Calculated properties

At the TPSS level, Ba1 O6 Pb1 Sn2 [#25] shows a calculated band gap of 1.29 eV.

At the LDA (VWN) level, Ga1 Hf1 Mg2 [#123] shows a calculated band gap of 0.00 eV.

According to DFT-PBEsol, Zn4SeSTe2 [Aem2] has a calculated band gap of 1.19 eV.

At the DFT-HSE06 level, ordered Ti$_{5}$Ta$_{0.5}$Nb$_{0.5}$ [#12] shows a calculated band gap of 0.00 eV.

According to DFT (LDA), Hg1 Se7 Te1 Zn7 [#156] (under uniaxial strain of -2% in the [0001] direction) (remark: doubtful: the gap is so narrow that the bands may be crossed or inverted) has a calculated band gap of 0.14 eV.

At the DFT-PBEsol level, As1 Bi2 P1 Sc4 [#10] ((010) biaxial strain, ε = -3%) shows a calculated band gap of 0.00 eV.

According to DFT-PBEsol, MnIn2SnO6 [R3] (+1.5% biaxial strain in the (10-10) plane) has a calculated band gap of 0.00 eV.

According to DFT-HSE06, Au3 Mg1 [#139] has a calculated band gap of 0.00 eV.